First-principles data

[HSE06] amorphous indium gallium zinc oxide with an atomic ratio of In:Ga:Zn = 2:1:1, O vacancy holding one H (charge 0; as H on metal; the missing O was bonded to 3 In and 1 Ga; nearest metals In at 1.8 Å, In at 2.4 Å, Ga at 2.5 Å, In at 3.5 Å and In at 3.6 Å) (remark: not checked against measurements; a learned potential made the glass): excess energy over the mean of the next higher and next lower charge states (positive means never the ground state) = 0.63 eV
[ωB97M-V without VV10//ωB97X-D3(BJ)] gaseous SiMe(NMe2)2, name: bis(dimethylamido)(methyl)silicon: permanent dipole moment = 0.94 D
[r²SCAN] wurtzite AlN with Mg on 8.33% of the cation sites and Ti on 8.33% of the cation sites, (0001) film at -2% biaxial strain, one quasi-random Al40Mg4Ti4N48 cell (remark: not checked against measurements): longitudinal wave velocity along the c axis at constant electric displacement = 10.71 km/s
[r²SCAN] interstitial Tl in amorphous Pd78Cu6Si16, optimized from starting points in the largest free-volume pockets, avg. over sites (remark: a learned potential made the glass): net atomic charge of Tl from Bader analysis, saddle point of the easiest hop = 0.42 e, Bader volume of Tl at the transition state of the easiest hop = 17.8 Å^3, magnetic moment on Tl at the transition state for the lowest-energy-barrier hop = 0.0 Bohr magnetons, nearest-neighbor distance of Tl at the saddle point of the lowest-barrier hop = 2.60 Å
[PBE0-D3(BJ)] the gas-phase reaction Ti(NMe2)3(NiPr2) → TiH(NMe2)3 + iPrN=CMe2 (remark: not checked against measurements): enthalpy of activation at 298 K (one step) = 179.7 kJ mol⁻¹, single-step entropy of activation, ΔS‡, at 298 K and 1 bar = -8 J/(mol K)
[r²SCAN] amorphous In-Ga oxide (In:Ga = 1:2), O atom (bonded to 2 In and 1 Ga; 2.38 Å from the defect) at interstitial H (charge -1; as H on metal; nearest metals In at 1.8 Å, In at 2.0 Å, Ga at 2.8 Å, In at 3.0 Å and In at 3.6 Å) (remark: not checked against measurements; a learned potential made the glass; usually not the lowest form at this charge; includes a lasting rearrangement of the glass; without the cell's charged background, about 0.2 eV higher per unit of positive charge; with the core hole its sign may differ): initial-state O 1s binding energy relative to the average for oxygen in the defect-free film = -0.10 eV, O 1s BE shift (initial state only, same atom, defective minus pristine) = -0.08 eV
[PBEsol on rescaled r2SCAN geometries] intermetallic RhAl (Pm-3m, cubic), freestanding (110) thin film (t = 0.21 nm), 1 monolayer (remark: not checked against measurements): excess energy with respect to bulk at 0 K = 1.774 eV per atom, (E − E_bulk)/A at 0 K (A the nominal surface area) = 2.27 J/m2
[r²SCAN] a-InGaZnO4 (cooling rate 3 K/ps), H atom (neighbours Zn at 1.60 Å (which has 3 O), In at 1.96 Å (4 O); nearest O at 2.30 and 2.53 Å) at an O vacancy holding one H (charge -1; as H on metal; the missing O was bonded to 2 In and 1 Zn; nearest metals In at 1.8 Å, In at 1.8 Å, Zn at 2.0 Å, Ga at 3.0 Å and Ga at 3.4 Å) (remark: such values missed their lab check, which had only other elements; a learned potential made the glass; metals trap two of the electrons, and in HSE06 such forms are almost never as stable as charge +1): quadrupolar coupling C_Q(²H) = 0.065 MHz, asymmetry η_Q of the quadrupole coupling tensor = 0.33
[rev-vdW-DF2//r2SCAN+rVV10] otherwise H-passivated Si(001)-(2 × 1) surface, reaction F* + H* → HF(g) (recombinative desorption) at the two atoms of one dimer (Si-F and Ge-H), 2.36 nm² surface cell (remark: not checked against measurements): reaction energy to the separated products = 2.52 eV, reaction energy (to the adsorbed products, before desorption) = 2.24 eV, volatile by-product desorption energy = 0.28 eV
[PBE0-D3(BJ)//ωB97X-D3(BJ)] gas-phase dissociation IrCp(thf) → Ir(thf) + Cp, thf: tetrahydrofuran (remark: not checked against measurements; includes a large, rough spin-orbit shift; a ground state's spin is unsure): dissociation energy at 0 K = 3.58 eV
[r2SCAN+rVV10] RuAl(110) (clean surface), C atom (bonded to 3 H and In) of intact adsorbed InMe3, at a coverage of 1.00/nm² (remark: at best metastable, as a reacted form is lower): C-H bond distance = 1.09 Å, C-In bond distance = 2.18 Å, perpendicular height above the outermost heavy atom of the adsorbate-free substrate = 3.5 Å
[PBEsol] Ce:Hf0.25Zr0.75O2 in the antipolar Pbca phase, 3.12 cation% Ce, σ = 0, single SQS configuration, Zr24Hf7CeO64: shortest axis of the pseudocubic unit cell = 5.030 Å, b_pc (a_pc ≤ b_pc ≤ c_pc) = 5.078 Å, longest cell edge in the pseudocubic setting = 5.250 Å
[ωB97M-V//ωB97X-D3(BJ)] gas-phase ion-pair formation e⁻ + MoCl5(NHMe) → MoCl4(NHMe)⁺ + Cl⁻ + e⁻ (remark: not checked against measurements): thermodynamic energy threshold E_thr at 0 K = 6.33 eV
[r2SCAN-D4//ωB97X-D3(BJ)] gaseous InMe(NiPr2), name: (diisopropylamido)(methyl)indium (remark: not checked against measurements): VIE = 6.71 eV, adiabatic ionization energy = 5.55 eV, vertical EA = 0.89 eV, EA (adiabatic) = 1.51 eV, vertical detachment energy of the anion = 1.72 eV
[harmonic transition-state theory on RPBE//rev-vdW-DF2] reaction CCH2CH2CH(O)CHC* + O* → CCHCH2CH(O)CHC* + OH* on the W(110) surface: log10 of the forward rate constant in site⁻¹ s⁻¹ at 200 °C and unit coverages = -2.0, log10 of the forward rate constant in site⁻¹ s⁻¹ at 300 °C and unit coverages = 0.6, log10 of the forward rate constant in site⁻¹ s⁻¹ at 400 °C and unit coverages = 2.5, lg(k_rev/s⁻¹) at 300 °C, site-normalised, unit coverages = 9.3
[rev-vdW-DF2] reaction TiCl4(g) + 2 SiCl4(g) + 6 H2(g) → TiSi2(s) + 12 HCl(g) (remark: this method missed its lab check, putting depositions too far uphill): ΔE_elec of reaction = 9.03 eV, Gibbs free energy of reaction at 200 °C and 1 bar partial pressure of each gas = 6.76 eV, Gibbs free energy of reaction at 300 °C and 1 bar partial pressure of each gas = 6.29 eV, Gibbs free energy of reaction at 400 °C and 1 bar partial pressure of each gas = 5.81 eV